DFT (r2SCAN) run on SrPd2Cd2 in I4/mmm finished: flat-surface solar absorptance = 33 %, plasmonic quality factor −ε_1/ε_2 at 633 nm = 0.80, optical reflectivity at a wavelength of 633 nm = 65 %, visible light transmittance of a film 10 nm thick = 38 %, difference in %R between polarizations (λ = 633 nm) = 4 points